Computed values

Formula, Symmetry, System, Method, Result
CdZn2SeTe2, Cm, -1.2% biaxial strain in the (010) plane, DFT (r2SCAN), computed minimum direct band gap 1.362 eV
Ti5NbHf2Si8, "Pmm2, orthorhombic", under biaxial strain of -2.4% in the (010) plane, MACE-MPA-0 (machine-learned potential), average volume per atom 15.3 A^3/atom